Computed values

monoclinic hafnium oxide (No. 14), interstitial Sn atom (Snᵢ), in the lowest form on its migration path by r2SCAN meta-GGA (remark: a rival form or path lies close; not checked against measurements) -> minimum eigenvalue of the elastic dipole tensor P(q = +4), electron chemical potential at the VBM (positive for a defect that expands the host) 0.6 eV, middle principal elastic dipole moment at charge +4, Fermi level at VBM (sign convention: positive expands the crystal) 22.7 eV, largest eigenvalue of the defect force-dipole tensor at charge +4, with the Fermi level at the valence band edge (positive when the defect expands the lattice) 36.5 eV
4H-silicon carbide (No. 186), Si-site Ag (Ag_{Si}), in its lowest form at each charge by r2SCAN meta-GGA (remark: the spin is unsure; not checked against measurements) -> minimum eigenvalue of the elastic dipole tensor P(q = -1), electron chemical potential at the VBM (positive for a defect that expands the host) 8.7 eV, middle principal elastic dipole moment at charge -1, Fermi level at VBM (sign convention: positive expands the crystal) 8.7 eV, largest eigenvalue of the defect force-dipole tensor at charge -1, with the Fermi level at the valence band edge (positive when the defect expands the lattice) 21.7 eV